With DFT (LDA), we obtain for Si-substituted ZrO2 with the tetragonal P42/nmc structure and an Si cation fraction of 6.25% (Zr30Si2O64 SQS supercell, one configuration, matched to the polar phase's (111) plane at +3% biaxial strain, own lowest-energy orientation) (remark: not checked against measurements; the tetragonal cell is distorted, and is tetragonal only on average) a mean optical dielectric constant of 5.33.
Calculations on gaseous CH3OO⁻ (singlet, anion of: methylperoxyl radical) with ωB97X-D3(BJ) yield a stockholder (Hirshfeld) charge on the CH3 group of -0.14 e, a lowest O Hirshfeld atomic charge of -0.60 e and a maximum Hirshfeld atomic charge q_max(O) of -0.26 e.
With HSE06 on r2SCAN geometries, we obtain for the (111) coherent twin boundary in InP [#216] (rotation twin, +3% strain along the plane normal (tension positive), mechanical work at that constant stress taken into account) (remark: not checked against measurements) a fault energy per unit area of 6.2 mJ/m².
Calculations on gaseous GeFBr (name: bromofluorogermylene) with ωB97M-V//ωB97X-D3(BJ) yield a Br 4p contribution to the hole orbital after ionisation without geometry relaxation of 54 %, a Ge 4s contribution to the hole orbital after ionisation without geometry relaxation of 21 %, a Ge 4p contribution to the hole orbital after ionisation without geometry relaxation of 15 %, a F 2p contribution to the hole orbital after ionisation without geometry relaxation of 8 % and a √⟨r²⟩ of the orbital emptied upon vertical ionization of 1.9 Å.